Computed values

compound; theory; remark; result
dissociation of SnBrI into SnBr and I in the gas phase; B2GP-PLYP-D3(BJ)//ωB97X-D3(BJ); not checked against measurements; ΔE_diss(0 K) 2.75 eV
gas-phase dissociative ionization e⁻ + Zr(NMe2)2(OH) → Zr(NMe2)(OH) + NMe2⁺ + 2 e⁻; PBE0-D3(BJ)//ωB97X-D3(BJ); "not checked against measurements; a ground state's spin is unsure; the ion is taken intact, though it has a lower isomer"; thermochemical onset at 0 K 12.60 eV